Task: estimate the DFT-PBE result for GaAl₃Sb₄ in P3m1, no. 156.
Answer: average electron effective mass 0.05 mₑ

Q: What does mBJ give for cubic ZnSe?
A: The average electron effective mass is 0.19 mₑ.
When it is measured, the electron mass is 0.14 m_e (zincblende, 300 K).

Q: What does TPSS give for zinc-blende ZnS (+3% biaxial strain in the (001) plane, other dimensions held)?
A: The average electron effective mass is 0.17 mₑ.
Measurements on unstrained ZnS (cubic, F-43m) find an electron mass of 0.34 m_e.

Q: What does DFT-PBE give for antifluorite Rb2Se in Fm-3m?
A: The average electron effective mass is 0.32 mₑ.

Q: What does DFT-PBEsol give for B2AsSb in R3m?
A: The average electron effective mass is 0.30 mₑ.

Task: estimate the DFT-PBE result for B3 BeS.
Answer: average electron effective mass 0.37 mₑ

Q: What does DFT-PBEsol give for SiC in P3m1 (at 2.5 GPa)?
A: The average electron effective mass is 0.35 mₑ.
In experiments on SiC (alpha, wurtzite, P63mc) at ambient pressure, the electron mass is 0.6 m_e (300 K).

Q: What does DFT-PBEsol give for NaMgAs in P4/nmm, no. 129 (+1% biaxial strain in the (001) plane)?
A: The average electron effective mass is 0.11 mₑ.

Q: What does PW91 give for smithsonite (ZnCO₃)?
A: The average electron effective mass is 0.69 mₑ.

Task: estimate the DFT-PBEsol result for CaC₂ in I4/mmm, no. 139 (at 10 GPa).
Answer: average electron effective mass 0.38 mₑ

Q: What does r²SCAN+D3(BJ) give for H2CdO2 in P-3m1?
A: The average electron effective mass is 0.34 mₑ.

Task: estimate the DFT-PBEsol result for akimotoite (MgSiO3) in R-3.
Answer: average electron effective mass 0.39 mₑ

Q: What does DFT-PBEsol give for fluorite CdF₂ (+0.8% biaxial strain in the (001) plane)?
A: The average electron effective mass is 0.37 mₑ.
In the lab, unstrained CdF2 (Fm-3m) shows an electron mass of 0.4 m_e.

Task: estimate the DFT (LDA) result for antifluorite Rb₂S in Fm-3m, no. 225.
Answer: average electron effective mass 0.32 mₑ

Q: What does PBE+D3(BJ) give for cubic BAs in F-43m (+1.5% biaxial strain in the (001) plane)?
A: The average electron effective mass is 0.30 mₑ.

Q: What does DFT-PBE give for rock-salt NaCl in Fm-3m, no. 225?
A: The average electron effective mass is 0.40 mₑ.

Task: estimate the DFT-PBEsol result for AlBAs₂ in R3m, no. 160.
Answer: average electron effective mass 0.32 mₑ

Task: estimate the DFT-PBE result for rock-salt LiCl in Fm-3m, no. 225.
Answer: average electron effective mass 0.47 mₑ

Task: estimate the PW91 result for zinc-blende BN.
Answer: average electron effective mass 0.39 mₑ

Q: What does DFT (LDA) give for rock-salt KBr in Fm-3m?
A: The average electron effective mass is 0.36 mₑ.
In experiments on KBr (Fm-3m), the electron mass is 0.71 m_e (rock salt, polaron mass).

Task: estimate the DFT-PBEsol result for zinc-blende CdTe in F-43m (+1% biaxial strain in the (001) plane).
Answer: average electron effective mass 0.05 mₑ
As measured, unstrained CdTe (F-43m) has an electron mass of 0.11 m_e (298 K).

Q: What does DFT-PBEsol give for AlScIn₂N₄ in R3m, no. 160?
A: The average electron effective mass is 0.37 mₑ.

Q: What does SCAN give for alpha-GeTe in R3m (-0.8% biaxial strain in the (0001) plane)?
A: The average electron effective mass is 0.08 mₑ.

Task: estimate the DFT-PBE result for Sr2ZnN2 in I4/mmm.
Answer: average electron effective mass 0.32 mₑ